formula	symmetry	system	functional	remark	result
alpha-quartz silicon(IV) oxide	#154	Pt interstitial (Pt_i), charge +1, spin 1/2, about C2 symmetry, nucleus: Pt with 2 O at 2.05 Å, part of the defect and with the most spin	r2SCAN on HSE06 geometries	transition-metal guests' couplings missed their lab check; the orbital term is left out, and may be large; in a test radical the isotropic part was over 25% off the all-electron value	anisotropic ¹⁹⁵Pt hyperfine coupling constant b (A∥ = a + 2b) 277 MHz
the gas-phase dissociative ionization e⁻ + Se(NMe2)2 → Se(NMe2)⁺ + NMe2 + 2 e⁻	-	-	B2GP-PLYP-D3(BJ)//ωB97X-D3(BJ)	not checked against measurements	minimum energy thermochemically required for the reaction at 0 K 9.42 eV
reaction 3 Mo(CO)6(g) + 4/3 SiH3Cl(g) → Mo3Si(s) + 1/3 SiCl4(g) + 18 CO(g) + 2 H2(g)	-	-	r2SCAN+rVV10//rev-vdW-DF2	this method missed its lab check, putting depositions too far uphill	reaction energy (electronic) 14.18 eV; ΔG_rxn (200 °C, each gas at 1 bar) 2.49 eV; ΔG_rxn (300 °C, each gas at 1 bar) 0.27 eV; ΔG_rxn (400 °C, each gas at 1 bar) -1.92 eV
bare Rh(111)	-	reaction Hf(NMe2)4 → Hf(NMe2)3* + NMe2* (dissociative adsorption), 0.99 nm² cell	rev-vdW-DF2//r2SCAN+rVV10	not checked against measurements; its electronic state is in doubt; r2SCAN+rVV10's magnetism here may be an artefact	precursor-state adsorption energy before reaction (negative = bound) -3.27 eV; reaction energy ΔE, separated reactants → product -2.59 eV; energy of the product at the best site found, relative to the separated reactants -3.23 eV
amorphous multicomponent oxide with In, Ga and Zn cations in a mole ratio of 1:1:2	-	In atom (bonded to 5 O at 2.03 to 2.45 Å), pristine, quenched model 6	HSE06 on r2SCAN geometries	such values missed their lab check, which had only other elements; a learned potential made the glass	¹¹⁵In C_Q -263 MHz
gas-phase reaction ZnCl(dmp) → ZnCl + dmp	-	dmp: 3-dimethylaminopropyl	a collision-limit estimate on CCSD(T)//PBE0-D3(BJ)	not checked against measurements	log10 of an upper bound on the high-pressure rate constant in s⁻¹ at 200 °C -22.2; log10 of an upper bound on the high-pressure rate constant in s⁻¹ at 300 °C -14.9; log10 of an upper bound on the high-pressure rate constant in s⁻¹ at 400 °C -9.7
amorphous InGaO_x (In/Ga = 1/1)	-	O atom (bonded to 3 In and 1 Ga; 3.08 Å from the defect) at an O vacancy (charge 0; the missing O was bonded to 3 In; nearest metals In at 1.8 Å, In at 2.0 Å, In at 2.0 Å, Ga at 3.2 Å and In at 3.6 Å)	r²SCAN	such values missed their lab check; a learned potential made the glass; the sign means little, as η is near 1	electric quadrupole coupling constant C_Q of the O-17 nucleus -1.54 MHz; electric-field-gradient (EFG) asymmetry η 0.95
ZrCl4 on the 2×1 Si(100) surface, each dimer half NH2- and half H-terminated, with the NH2 ends all on one side of the row	-	not dissociated, surface concentration 0.85E14 cm-2	rev-vdW-DF2//r2SCAN+rVV10	not checked against measurements	binding energy to the surface (negative if bound) -1.58 eV
gaseous ZnClBr	-	name: bromochlorozinc	binary-encounter-Bethe (BEB) theory on Hartree-Fock orbitals with an ωB97M-V threshold	not checked against measurements	total electron ionization (EI) cross-section maximum 9.63 Å²; electron energy at the peak of the ionisation cross section 69 eV
gas-phase ion-pair formation e⁻ + Fe(iPr-amd) → Fe⁻ + iPr-amd⁺ (rearranged) + e⁻	-	iPr-amd: N,N'-diisopropylacetamidinato	r2SCAN-D4//ωB97X-D3(BJ)	not checked against measurements; a ground state's spin is unsure	minimum energy thermochemically required for the reaction at 0 K 8.32 eV
Ir(acac)(CO) + CH3CH2I → Ir(C2H5)(acac)I(CO) (gas-phase oxidative addition)	-	acac: acetylacetonate	ωB97X-D3(BJ)	-	C–I distance in the product (broken bond) 3.44 angstrom; MBO(C···I) for the cleaved bond in the product 0.04; r_Ir–C (new bond, product geometry) 2.05 angstrom; Mayer bond order of the new Ir-C bond in the product 0.98; r_Ir–I (new bond, product geometry) 2.59 angstrom; Mayer bond order of the new Ir-I bond in the product 0.90
surface reaction CH3CH(CH3)NC(CH3)(O)NCH(CH3)CH3_ads → CH3CH(CH3)NC(CH3)(O)NC(CH3)CH3_ads + H_ads on single-crystal Co(0001)	-	-	RPBE//rev-vdW-DF2	-	activation barrier relative to the adsorbed reactant 0.76 eV
HfCp(NMe2)3 adsorbed on W(110), with half a layer of O in threefold hollows (2×1)	-	not dissociated, surface concentration 0.88E14 cm-2	r2SCAN+rVV10	not checked against measurements; at best metastable, as a reacted form is lower in r2SCAN+rVV10	binding energy to the surface (negative if bound) -1.72 eV
SiBr2I adsorbed on the Si-terminated (10-11) surface of hexagonal MoSi2	-	-	rev-vdW-DF2	this method missed its lab check; the surface itself rearranges; some starts fell apart, so it may be short-lived	formation energy relative to HBr(g), SiH4(g), HI(g) and H2(g) -3.40 eV
Rh self-diffusion along the coincidence interface of Rh(111) with Ti-terminated TiN(111)	-	matched at 16:13 surface cells, rotated by 13.9°, TiN strained by -0.4% and -0.4%	RPBE	the same calculation in r2SCAN missed its lab check; an idealized interface	diffusion activation energy along [-101], including any defect formation 2.97 eV; diffusion activation energy along [1-21], including any defect formation 2.97 eV; activation energy difference relative to bulk diffusion, along the easiest direction -0.47 eV
amorphous multicomponent oxide with In, Ga and Zn cations in a mole ratio of 3:1:2	-	O atom (neighbours Zn at 1.97 Å (which has 4 O), Zn at 2.02 Å (4 O), In at 2.08 Å (5 O), Zn at 2.10 Å (5 O); 2.47 Å from the defect) at an O vacancy (charge +2; the missing O was bonded to 2 In and 2 Zn; nearest metals Zn at 2.1 Å, In at 2.4 Å, In at 2.5 Å, Zn at 2.5 Å and In at 3.2 Å), 1 eV broadening, energies calibrated against the measured ZnO peak	r2SCAN with half a core hole	such values missed their lab check; a learned potential made the glass	O K-edge absorption threshold (taken at a cross-section of 0.25 Mb) 531.27 eV; centroid energy of the O K-edge absorption spectrum between 528 and 548 eV 538.84 eV; O K-edge NEXAFS peak position (1st of 5) 533.8 eV; energy of the 2nd of 5 peaks in the O K-edge XANES 535.7 eV; hν at O K-edge XAS peak 3 of 5 537.9 eV; E_peak (O K-edge XAS, peak 4 of 5) 541.2 eV
clean molybdenum (110) surface	-	MoO2Cl2 adsorbed on a full inhibitor layer of methoxytrimethylsilane (bound by SiMe3(OMe) → SiC4H11O* + ½ H2; 2.6 per nm²), less one molecule per cell,, lateral cell area: 1.54 nm²	rev-vdW-DF2//r2SCAN+rVV10	not checked against measurements	adsorption energy for molecular (undissociated) adsorption, negative if favorable -5.02 eV
interstitial O at the metastable form of the coincidence interface of Si-terminated NiSi2(111) with O-terminated α-quartz SiO2(0001)	-	most stable solute position, Γ = 1/0.88 atoms/nm², 7:4 interface supercell, twisted by 19.1°, SiO2 lattice strained 2.4% and 2.4%	r²SCAN	an idealized interface, with no sites tried inside the SiO2; the partner has distorted; the clean interface may be only metastable	solute-to-nearest-Si distance for the O solute 1.65 angstrom; QTAIM charge of the O solute -1.67 e; Voronoi volume of the O solute 17.9 Å³
gaseous Al(NMe2)3	-	name: tris(dimethylamido)aluminium	PBE0-D3(BJ)//ωB97X-D3(BJ)	not checked against measurements	ionization energy (adiabatic) 7.37 eV
Pca2₁ ZrO2 with 6.25% Bi on cation sites, compensated by vacancies on 1.56% of O sites	-	zero external stress, random alloy modelled by one Zr30Bi2O63 SQS	r2SCAN+rVV10	not checked against measurements	direction-averaged optical permittivity 5.15
Re(0001) with 1.0 Br per nm² on its terrace	-	etch step *ReBr2 + *Br → ReBr3(g) (the Re is an adatom, and takes Br from the terrace), 1.05 nm² cell	rev-vdW-DF2//r2SCAN+rVV10	not checked against measurements; the initial surface has a lower form	ΔE_rxn before desorption of the products 1.02 eV; ΔE_reaction (product adsorbed, most stable form found) 0.88 eV
LaNiAsO	#129	r2SCAN lattice parameters and atomic positions	LAK	-	average Fermi velocity 5.26 ×10⁵ m/s
Ta(HBr)N adsorbed on the N termination of epsilon-TaN(10-11)	-	-	rev-vdW-DF2	-	net atoms-in-molecules (AIM) charge of the adsorbate -0.51 e; work function shift on adsorption at 1 adsorbate per 1.12 nm² -0.72 eV; wavenumber of the stiffest harmonic adsorbate mode 2293 cm^-1
gas-phase reaction AlMeCl2 + NH3 → AlCl2(NH2) + CH4	-	-	ωB97M-V//PBE0-D3(BJ)	not checked against measurements	enthalpy of reaction at 298 K -86.4 kJ mol⁻¹; Gibbs energy change on reaction at 298 K and 1 bar -81 kJ mol⁻¹; Gibbs energy change on reaction at 500 K and 1 bar -79 kJ mol⁻¹; Gibbs energy change on reaction at 700 K and 1 bar -76 kJ mol⁻¹
polar orthorhombic (Pca21) ZrO2 with La on 6.25% of the cation sites and compensating vacancies on 1.56% of the O sites, with the dopants filling adjacent cation planes in turn, normal to the polar phase's c axis	-	stress-free, Zr30La2O63 cell	LDA	-	direction-averaged clamped-strain static permittivity 26.1; static dielectric constant along the long a axis at fixed strain 23.1; ε22(0), electronic plus ionic, at fixed strain 26.9; clamped static relative permittivity along the polar axis c 28.2
transition state of the gas-phase oxidative addition MoCp2 + SiH2Cl2 → MoH(SiHCl2)Cp2	-	reaction path with 2S+1 = 1	ωB97X-D3(BJ)	spin-contaminated	imaginary frequency ν‡ (absolute value) 227 cm^-1; Hirshfeld fragment charge (first reactant) 0.08 e; magnitude of the net spin population on the first reactant's atoms 0.08
Ni lattice diffusion in face-centred cubic Cu	-	-	RPBE	the same calculation in r2SCAN missed its lab check	total activation energy for diffusion 1.98 eV
HF on the pristine TiO2-terminated (001) surface of tetragonal SrTiO3	-	coverage 0.83 per nm², reacted: split into F (on Ti) and H (on O), 1 F-H bond opened	rev-vdW-DF2//r2SCAN+rVV10	not checked against measurements; the real surface's reconstruction is left out; other products may be lower	reactive adsorption energy relative to the gas-phase molecule (negative = exothermic) -1.85 eV
alpha-Al2O3	R-3c	Mg on Al's site next to a vacancy of Al, charge -1, spin 1/2, about C1 symmetry, nucleus: Al with 6 O at 1.82 to 1.99 Å, 1.92 Å from the atom with the most spin	r2SCAN on HSE06 geometries	the ground state is unsure	²⁷Al quadrupolar coupling constant 3.25 MHz; local spin population from Voronoi analysis -0.006 electrons
gas-phase ligand-exchange reaction Si(CH3)4 + Si2H6 → SiH(CH3)3 + CH3SiH2SiH3	-	-	transition-state theory with Eckart tunneling on ωB97M-V//ωB97X-D3(BJ)	not checked against measurements	log10(k∞/cm³ molecule⁻¹ s⁻¹) at 100 °C -55.7; log10(k∞/cm³ molecule⁻¹ s⁻¹) at 200 °C -46.9; log10(k∞/cm³ molecule⁻¹ s⁻¹) at 300 °C -41.2; log10(k∞/cm³ molecule⁻¹ s⁻¹) at 400 °C -37.2
PF3 adsorbed on Si-terminated IrSi(011) (axes b < a < c)	-	-	detailed balance with unit sticking on optB88-vdW//rev-vdW-DF2	the same calculation in rev-vdW-DF2 missed its lab check on binding energies	common logarithm of the desorption rate coefficient k_des in s⁻¹ at 200 °C 4.1; common logarithm of the desorption rate coefficient k_des in s⁻¹ at 300 °C 6.3; common logarithm of the desorption rate coefficient k_des in s⁻¹ at 400 °C 7.7
amorphous Si3N4 with 4.3 NH2 and 4.3 NH per nm²	-	reaction [C4H7O2]* + HfCp(NMe2)3 → NMe2* + [C4H7O2]Hf(C5H5)(NMe2)2 (HfCp(NMe2)3 = (cyclopentadienyl)tris(dimethylamido)hafnium) at a full inhibitor layer of butanoic acid (bound by nPrCOOH + NH2* → C4H7O2* + NH3; 4.3 per nm²), 1.16 nm² cell, gas at 10 Pa	transition-state theory on HSE06-D3(BJ)//r2SCAN+rVV10	not checked against measurements; from a constrained structure, not a true saddle; its edge-sharing tetrahedra may be unusually reactive; one patch of a glass that a learned potential made; the slab has a lower form; with estimated vibrations	log10(k/s⁻¹) from the adsorbed state at 250 °C -56.6